Calculated properties

r2SCAN+rVV10//rev-vdW-DF2 run on CH3(ads) on Ru(10-15) at a preadsorbed DMBD coverage of 1.2 nm⁻², 1.69 nm² cell, dmbd: 2,3-dimethylbutadiene (remark: the same calculation in rev-vdW-DF2 missed its lab check on clean surfaces; the clean surface's cell may differ in width) finished: ΔΔE_ads vs. clean surface (positive = weaker binding) = -0.01 eV
RPBE//rev-vdW-DF2 run on Rh(C2H4)2(acac)* on Rh(111) with 7.6 pre-adsorbed O* per nm², 1.57 nm² cell, acac: acetylacetonate (remark: the same calculation in rev-vdW-DF2 missed its lab check on clean surfaces; it may split as it lands; the layer has a lower arrangement that the search missed; it binds differently on the clean surface) finished: ΔΔE_ads vs. clean surface (positive = weaker binding) = 0.00 eV
rev-vdW-DF2 run on CH3OH on C6H6/Mo(110) at a precoverage of 1.7 C6H6/nm², 1.75 nm² of surface per periodic cell (remark: this method missed its lab check on clean surfaces; the clean surface's cell may differ in width) finished: ΔΔE_ads vs. clean surface (positive = weaker binding) = 0.09 eV
optB88-vdW//rev-vdW-DF2 run on atomic Si on Ni2Si(100) (δ phase, axes b < a < c, Ni-terminated) precovered with 3.8 SiCl per square nanometre, 1.05 nm² of surface per periodic cell (remark: the same calculation in rev-vdW-DF2 missed its lab check on clean surfaces; the surface itself rearranges) finished: ΔΔE_ads vs. clean surface (positive = weaker binding) = -0.05 eV
r2SCAN+rVV10//rev-vdW-DF2 run on AlH3(N(CH3)3) adsorbed on Al/Sc-terminated Al3Sc(111) precovered with 5.2 I per nm², 1.16 nm² cell (remark: the same calculation in rev-vdW-DF2 missed its lab check on clean surfaces; the layer rearranges into a higher form than its reference, and a lower one may exist; an adsorbed state may be short-lived; it may split as it lands) finished: ΔΔE_ads vs. clean surface (positive = weaker binding) = 0.36 eV
r2SCAN+rVV10//rev-vdW-DF2 run on MoF5 adsorbed on Si-terminated Mo3Si(110) precovered with 5.9 CH3 per nm², 1.35 nm² cell (remark: the same calculation in rev-vdW-DF2 missed its lab check on clean surfaces; the layer rearranges into a higher form than its reference, and a lower one may exist; an adsorbed state may be short-lived) finished: ΔΔE_ads vs. clean surface (positive = weaker binding) = 0.61 eV
rev-vdW-DF2 run on NbI5 adsorbed on the CH3-precovered Si-terminated NbSi2(10-12) surface (6.5 CH3/nm²), 1.53 nm² of surface per periodic cell (remark: this method missed its lab check on clean surfaces; the surface itself rearranges; includes a transfer of charge that depends on the cell, and is probably overstated; an adsorbed state may be short-lived; it may split as it lands; may include a further rebuilding of the surface; it binds differently on the clean surface) finished: ΔΔE_ads vs. clean surface (positive = weaker binding) = 2.38 eV
optB88-vdW//rev-vdW-DF2 run on CO2 adsorbed on Ir(211) precovered with 9.1 O per nm², 1.09 nm² cell (remark: the same calculation in rev-vdW-DF2 missed its lab check on clean surfaces; the layer has a lower arrangement that the search missed; the search may have missed a lower arrangement of the layer; it binds differently on the clean surface) finished: ΔΔE_ads vs. clean surface (positive = weaker binding) = 0.31 eV
optB88-vdW//rev-vdW-DF2 run on TaBr5 on TaSi2(10-12) with Si termination and an Cl precoverage of 7.9 per nm², 1.53 nm² of surface per periodic cell (remark: the same calculation in rev-vdW-DF2 missed its lab check on clean surfaces; the surface itself rearranges; the layer rearranges into a lower form than its reference; an adsorbed state may be short-lived; may include a further rebuilding of the surface; the clean surface was searched harder than the layer; it binds differently on the clean surface) finished: ΔΔE_ads vs. clean surface (positive = weaker binding) = 1.34 eV
rev-vdW-DF2 run on AlCl3 on Al/Co-terminated CoAl(110) in the presence of preadsorbed chlorine (6.6 × 10¹⁴ atoms/cm²), 0.91 nm² of surface per periodic cell (remark: this method missed its lab check on clean surfaces; the layer rearranges into a higher form than its reference, and a lower one may exist; an adsorbed state may be short-lived; it may split as it lands) finished: ΔΔE_ads vs. clean surface (positive = weaker binding) = 1.00 eV
r2SCAN+rVV10//rev-vdW-DF2 run on SiH3SiH2SiH2 adsorbed on (100)-oriented, Co/Si-terminated CoSi after prior adsorption of 4.3 PF3 per nm², 1.17 nm² of surface per periodic cell (remark: the same calculation in rev-vdW-DF2 missed its lab check on clean surfaces; an adsorbed state may be short-lived; an adsorbate has partly split; the slab's lower magnetic state isn't used) finished: ΔΔE_ads vs. clean surface (positive = weaker binding) = 3.07 eV
RPBE//rev-vdW-DF2 run on SiH2I adsorbed on Ni/Si-terminated NiSi(111) precovered with 1.9 (EtCp) per nm², 1.54 nm² cell (remark: the same calculation in rev-vdW-DF2 missed its lab check on clean surfaces; the clean surface's cell may differ in width) finished: ΔΔE_ads vs. clean surface (positive = weaker binding) = 0.05 eV
r2SCAN+rVV10//rev-vdW-DF2 run on Ru(tmm)(CO)3 adsorbed on Al-terminated RuAl(100) precovered with 14.9 Al per nm², 1.61 nm² cell, tmm: trimethylenemethane (remark: the same calculation in rev-vdW-DF2 missed its lab check on clean surfaces; the surface itself rearranges; an adsorbed state may be short-lived; the layer is metastable; it binds differently on the clean surface) finished: ΔΔE_ads vs. clean surface (positive = weaker binding) = -1.19 eV
optB88-vdW//rev-vdW-DF2 run on RhCl(CO)2 adsorbed on Al/Rh-terminated RhAl(110) precovered with 3.0 CH3CH(CH2)CH3 per nm², 1.01 nm² cell (remark: the same calculation in rev-vdW-DF2 missed its lab check on clean surfaces; an adsorbed state may be short-lived; it may split as it lands) finished: ΔΔE_ads vs. clean surface (positive = weaker binding) = 0.13 eV